{"formula": "Ti2VGa", "sg": "P4/mmm", "xc": "r2SCAN", "Curie Weiss temperature [K]": 68}
{"formula": "EuZnSi", "sg": "P63/mmc", "xc": "r2SCAN+U", "Curie Weiss temperature [K]": 5.4}
{"formula": "CrRh2Pd", "sg": "P4/mmm", "xc": "r2SCAN", "Curie Weiss temperature [K]": -510}
{"formula": "Ca2EuP2", "sg": "P-3m1", "xc": "r2SCAN+U", "Curie Weiss temperature [K]": 5.2}
{"formula": "TiTe", "sg": "Pnma", "xc": "r2SCAN", "remark": "The state that began with all its spins parallel has moments of quite other sizes, and lies 32 meV per spin above this order in r2SCAN, which is far more than in the model. So its spins don't follow the model, and none of these values can be relied on", "Curie Weiss temperature [K]": 222}
{"formula": "Co2PdTe3", "sg": "P21/m", "xc": "r2SCAN", "Curie Weiss temperature [K]": 57}
{"formula": "MnPF", "sg": "P-1", "xc": "r2SCAN", "Curie Weiss temperature [K]": -53}
{"formula": "Sc2V2Ge2N", "sg": "I4/mmm", "xc": "r2SCAN", "remark": "The state that began with all its spins parallel has moments of quite other sizes, and lies 106 meV per spin above this order in r2SCAN, which is far more than in the model. So its spins don't follow the model, and none of these values can be relied on", "Curie Weiss temperature [K]": -91}
{"formula": "TiPdP", "sg": "P-62m", "xc": "r2SCAN", "Curie Weiss temperature [K]": 159}
{"formula": "ZnCo3F8", "sg": "C222", "xc": "r2SCAN+U", "Curie Weiss temperature [K]": -55}
{"formula": "Sc3Ru2", "sg": "P4/mmm", "xc": "r2SCAN", "Curie Weiss temperature [K]": 305}
{"formula": "B2 EuTe", "xc": "r2SCAN+U", "Curie Weiss temperature [K]": 13, "measured": "EuTe (Fm-3m): Curie-Weiss temperature = -6 K"}
{"formula": "Ti2PdAu", "sg": "P4/mmm", "xc": "r2SCAN", "Curie Weiss temperature [K]": 274}
{"formula": "Ba5Ru2O10", "sg": "P63/mmc", "xc": "r2SCAN", "Curie Weiss temperature [K]": -175}
{"formula": "Y2Mn2C3", "sg": "C2/m", "xc": "r2SCAN", "Curie Weiss temperature [K]": -160, "slowest magnon speed [km/s]": 43}
{"formula": "CrRh3", "sg": "P63/mmc", "xc": "r2SCAN", "remark": "With all its spins parallel, the crystal lies 28 meV per spin above this order in r2SCAN, which is far more than in the model. So its spins don't follow the model, and none of these values can be relied on", "Curie Weiss temperature [K]": 369}
{"formula": "Ti6PdZn", "sg": "Pm-3", "xc": "r2SCAN", "remark": "With all its spins parallel, the crystal lies 6.2 meV per spin above this order in r2SCAN, which is far more than in the model. So its spins don't follow the model, and none of these values can be relied on", "Curie Weiss temperature [K]": 174}
{"formula": "La5Ir2O12", "sg": "C2/m", "xc": "r2SCAN", "Curie Weiss temperature [K]": 19, "fastest magnon speed [km/s]": 32}
{"formula": "V3Zn3Al", "sg": "P63/m", "xc": "r2SCAN", "remark": "The state that began with all its spins parallel has moments of quite other sizes, and lies 35 meV per spin above this order in r2SCAN, which is far less than in the model. So its spins don't follow the model, and none of these values can be relied on", "Curie Weiss temperature [K]": -599}
{"formula": "Ca3Co2Cu2P4", "sg": "P-3m1", "xc": "r2SCAN", "remark": "The state that began with all its spins parallel has lost its moments, and lies 21 meV per spin above this order in r2SCAN, which is far less than parallel spins do in the model. So its spins don't follow the model, and none of these values can be relied on", "Curie Weiss temperature [K]": -361}
{"formula": "ZnNiFe4O8", "sg": "R3m", "xc": "r2SCAN", "Curie Weiss temperature [K]": -287}
{"formula": "FeCo4Al5", "sg": "P4/mmm", "xc": "r2SCAN", "remark": "The state that began with all its spins parallel has moments of quite other sizes and reversed spins on Co1, and lies 19 meV per spin above this order in r2SCAN, which is far more than spins in those directions do in the model. So its spins don't follow the model, and none of these values can be relied on", "Curie Weiss temperature [K]": 4630}
{"formula": "MgVRh2", "sg": "Fm-3m", "xc": "r2SCAN", "remark": "With all its spins parallel, the crystal lies 6.4 meV per spin above this order in r2SCAN, which is far more than in the model. So its spins don't follow the model, and none of these values can be relied on", "Curie Weiss temperature [K]": 59}
{"formula": "Zr2MnRh", "sg": "P4/mmm", "xc": "r2SCAN", "Curie Weiss temperature [K]": 995}
{"formula": "RuPt8", "sg": "I4/mmm", "xc": "r2SCAN", "Curie Weiss temperature [K]": 303}
{"formula": "MoFe2Ni", "sg": "P4/mmm", "xc": "r2SCAN", "Curie Weiss temperature [K]": 350}
{"formula": "Ti2Cr3Co", "sg": "R-3m", "xc": "r2SCAN", "Curie Weiss temperature [K]": -23}
{"formula": "ScHfCo", "sg": "C2/m", "xc": "r2SCAN", "Curie Weiss temperature [K]": 186}
{"formula": "Sc4Co2IrCu", "sg": "R-3m", "xc": "r2SCAN", "Curie Weiss temperature [K]": 210}
{"formula": "Sr2MnFeO6", "sg": "Fm-3m", "xc": "r2SCAN", "Curie Weiss temperature [K]": 257}
{"formula": "GaMoO3", "sg": "C2/c", "xc": "r2SCAN", "Curie Weiss temperature [K]": -486}
{"formula": "SnV4S8", "sg": "F-43m", "xc": "r2SCAN", "remark": "With all its spins parallel, the crystal lies 45 meV per spin above this order in r2SCAN, which is far more than in the model. So its spins don't follow the model, and none of these values can be relied on", "Curie Weiss temperature [K]": 307}